{"compound": "B5AlP4As2", "space_group": "P3m1", "method": "DFT (r2SCAN)", "volume per atom [A^3/atom]": 13.7}
{"compound": "AlIn5N3P3", "space_group": "P3m1", "method": "DFT (PBEsol)", "volume per atom [A^3/atom]": 19.2}
{"compound": "InNa2SbBr6", "space_group": "R3", "method": "DFT (PBEsol)", "volume per atom [A^3/atom]": 32.7}
{"compound": "LaFCl2", "space_group": "P63/mmc", "method": "PBEsol+D3", "volume per atom [A^3/atom]": 22.6}